{"compound": "Ag1 Cl5 Pb2", "space_group": "C2/c", "method": "r2SCAN+rVV10", "Ag 4d orbital occupancy per atom": 9.9, "barycentre of the filled part of the Ag 4d band referenced to the valence band edge Ev [eV]": -2.22, "Pb 6s orbital occupancy per atom": 2.0, "barycentre of the filled part of the Pb 6s band referenced to the valence band edge Ev [eV]": -7.15, "Pb 6p orbital occupancy per atom": 1.2, "Cl 3p orbital occupancy per atom": 5.5}